Calculated properties

We ran rVV10 on rhombohedral MgGa2Te4 (space group R-3m) and found that its formation energy from the elements is -0.43 eV per atom.

When Co_Ni (site 1 of 2) in orthorhombic Ni3Al2 (space group Fdd2) (site fraction 1/18) is calculated with HSE, the DOS within ~0.4 eV of E_F is 0.392 states/eV per atom.

When the trigonal Mg2Y3In(10-10) surface (space group P-3m1) (9.1-Å-thick slab) is calculated with r²SCAN+SOC, the surface energy γ is 1.19 J m⁻².

We ran DFT-LDA on the tetragonal Tl2ZnF4(001) surface (space group I4/mmm) (20.7-Å-thick slab) and found that its surface energy γ is 0.18 J m⁻².

When Sn_Al in cubic Cr3Al (space group Pm-3n) (site fraction 1/8) is calculated with HSE, the DOS within ~0.4 eV of E_F is 0.539 states/eV per atom.

When the (100) surface of Ga8Al3 (space group C2/m) (4.3 Å film) is calculated with HSE (remark: doubtful), the E_vac − E_F is 4.46 eV.

Experimentally, undoped ZnGa2Se4 (phase not stated) has a band gap of 2.2 eV (298 K, approximate value). When Cd_Zn in tetragonal ZnGa2Se4 (zinc selenogallate) (space group P-42m) (16.7% Cd doping) is calculated with HSE, the calculated largest eigenvalue gap in the neighborhood of the Fermi level is 2.118 eV and the calculated electronic gap between occupied and empty levels is 2.118 eV.

We ran MACE-MPA-0 (machine-learned potential) on the double perovskite lanthanum zinc titanate(010) surface (8.4-Å-thick slab) and found that its surface energy γ is 0.90 J m⁻².